Calculated properties

Compound & Method & Remark & Activation barrier from the adsorbed reactant [eV] \\
\hline
dissociation of adsorbed CH$_{3}$CH$_{2}$CHC into adsorbed CH$_{2}$CH$_{2}$CHC and H on Ru(0001) & rev-vdW-DF2 & this method missed its lab check & 0.64 \\
dissociation of adsorbed NBN into adsorbed BN and N on Mo(110) & rev-vdW-DF2 & this method missed its lab check & 1.00 \\